According to HSE, substitutional Sn on the Ga site (site 3 of 3) in Ga7P6As in R3 (1 in 14) (remark: doubtful: it includes the strain energy of another functional's geometry) has a substitution energy E_sub of 2.32 eV.
At the r²SCAN level, substitutional Li on the Ni site in Fe2NiB2 in P4/mbm (1 in 8) (remark: doubtful: it includes the strain energy of another functional's geometry) shows a substitution energy E_sub of 0.84 eV.
According to LDA, substitutional B on the Si site in Hg2SiTe4 in I-4 (1 in 5) has a substitution energy E_sub of 1.37 eV.
According to r²SCAN, substitutional P on the Se site (site 1 of 3) in Rb2Sb2SSe3 in P1 (1 in 12) has a substitution energy E_sub of 2.01 eV.